Calculated properties

[PBEsol (partly with r2SCAN force constants) + T-matrix and Boltzmann transport] ZnSe, point defect Ge_Zn, neutral, 1e20 defects/cm³ (remark: the same calculation in r2SCAN missed its lab check; from a small supercell, whose images affect the defect strongly): phonon thermal conductivity at room temperature with the defect's mass mismatch but unchanged force constants = 18.1 W/m-K, lattice thermal conductivity κ_L at room temperature including only the force-constant perturbation of the defect = 9.87 W/m-K
[HSE06 (partly with r2SCAN force constants) + T-matrix and Boltzmann transport] rutile SnO2, point defect Mn_Sn, neutral, 3 unpaired electrons, 1e20 defects/cm³, averaged over directions (remark: the same calculation in r2SCAN missed its lab check; leaves out scattering by the defect's spin or reorientation): phonon thermal conductivity at room temperature with the defect's mass mismatch but unchanged force constants = 43.3 W/m-K, lattice thermal conductivity κ_L at room temperature including only the force-constant perturbation of the defect = 43.8 W/m-K
[HSE06 (partly with r2SCAN force constants) + T-matrix and Boltzmann transport] ZnInGaO4 (R3m), K on In's site, ordered model, charge -2, no free-carrier scattering, 1e20 defects/cm³ (remark: the same calculation in r2SCAN missed its lab check on dopants that give free carriers; the defect's scattering is probably a little low; the real, disordered material conducts heat much less well): lattice thermal conductivity perpendicular to the c axis at room temperature = 24.0 W/m-K, lattice contribution to the thermal conductivity in the c direction at room temperature = 16.2 W/m-K
[PBEsol (partly with r2SCAN force constants) + T-matrix and Boltzmann transport] diamond-cubic Ge (Fd-3m), Ir on Ge's site, neutral, 1 unpaired electron, 1e20 defects/cm³ (remark: the same calculation in r2SCAN missed its lab check; leaves out scattering by the defect's spin or reorientation; from a small supercell, whose images affect the defect strongly; the host's gap nearly or wholly closes in this functional; sensitive to a small gap between the defect's levels): phonon thermal conductivity at room temperature with the defect's mass mismatch but unchanged force constants = 34.4 W/m-K, lattice thermal conductivity κ_L at room temperature including only the force-constant perturbation of the defect = 29.6 W/m-K
[r2SCAN + T-matrix and Boltzmann transport] 4H-SiC, point defect Y_Si, 4H polytype, quasi-cubic (k) Si site, neutral, 1 unpaired electron, averaged over directions (remark: this method missed its lab check; leaves out scattering by the defect's spin or reorientation; rough, as its electronic state depends on the k-points): phononic thermal conductivity at room temperature with 1 × 10¹⁷ defects per cubic centimeter = 424 W/m-K, phonon heat conductivity for 1 × 10¹⁸ defects per cubic centimetre at room temperature = 395 W/m-K, lattice thermal conductivity at room temperature for a defect concentration of 1 × 10¹⁹ cm⁻³ = 293 W/m-K, lattice contribution to the thermal conductivity at room temperature with 1 × 10²⁰ defects per cm³ = 137 W/m-K
[PBEsol (partly with r2SCAN force constants) + T-matrix and Boltzmann transport] alpha-Ga2O3, point defect Al_i, charge +3, no free-carrier scattering, 1e20 defects/cm³, averaged over directions (remark: the same calculation in r2SCAN missed its lab check on dopants that give free carriers; the defect's scattering is probably a little low): κ_L (300 K, boundary MFP 20 nm) = 4.62 W/m-K, κ_L (300 K, boundary MFP 100 nm) = 6.54 W/m-K, κ_L (300 K, boundary MFP 1000 nm) = 9.34 W/m-K
[PBEsol (partly with r2SCAN force constants) + T-matrix and Boltzmann transport] α-Al2O3, point defect Fe_i, charge +1, 3 unpaired electrons, no free-carrier scattering, averaged over directions (remark: the same calculation in r2SCAN missed its lab check on dopants that give free carriers; the defect's scattering is probably a little low; leaves out scattering by the defect's spin or reorientation; sensitive to a small gap between the defect's levels): phononic thermal conductivity at room temperature with 1 × 10¹⁷ defects per cubic centimeter = 36.4 W/m-K, phonon heat conductivity for 1 × 10¹⁸ defects per cubic centimetre at room temperature = 36.3 W/m-K, lattice thermal conductivity at room temperature for a defect concentration of 1 × 10¹⁹ cm⁻³ = 34.6 W/m-K, lattice contribution to the thermal conductivity at room temperature with 1 × 10²⁰ defects per cm³ = 26.1 W/m-K, lattice thermal conductivity (LTC) with 1 × 10^21 defects/cm^3 at room temperature = 12.5 W/m-K
[r2SCAN + T-matrix and Boltzmann transport] argutite (GeO2), point defect W_Ge, charge +2, no free-carrier scattering, averaged over directions (remark: this method missed its lab check on dopants that give free carriers; the defect's scattering is probably a little low): phononic thermal conductivity at room temperature with 1 × 10¹⁷ defects per cubic centimeter = 53.4 W/m-K, phonon heat conductivity for 1 × 10¹⁸ defects per cubic centimetre at room temperature = 52.9 W/m-K, lattice thermal conductivity at room temperature for a defect concentration of 1 × 10¹⁹ cm⁻³ = 49.6 W/m-K, lattice contribution to the thermal conductivity at room temperature with 1 × 10²⁰ defects per cm³ = 35.7 W/m-K, lattice thermal conductivity (LTC) with 1 × 10^21 defects/cm^3 at room temperature = 15.4 W/m-K